Calculated properties

According to hybrid DFT (HSE06), Cr at the Si position (CrSi) in quartz (SiO2) in P3_221 (charge -2, spin 2, about C2 symmetry, nucleus: Cr with 4 O at 1.97 to 1.98 Å, part of the defect and with the most spin) (remark: not checked against measurements) has a ⁵³Cr quadrupole coupling constant of 9.06 MHz and an EFG asymmetry parameter η of 0.61.

According to PBEsol on HSE06 geometries, the C-Cr pair (C_Si–Cr_i) in diamond cubic Si (charge 0, spin 2, about Cs symmetry, nucleus: Cr with 1 C at 2.08 Å and 8 Si at 2.39 to 2.95 Å, part of the defect and with the most spin) (remark: not checked against measurements) has a ⁵³Cr quadrupole coupling constant of -12.3 MHz.

According to r²SCAN on HSE06 geometries, Cr at the Si position (CrSi) in β-Si3N4 (charge -2, spin 2, about Cs symmetry, nucleus: Cr with 4 N at 1.94 to 2.00 Å, part of the defect and with the most spin) (remark: not checked against measurements; the sign means little, as η is near 1) has a ⁵³Cr quadrupole coupling constant of 34.1 MHz.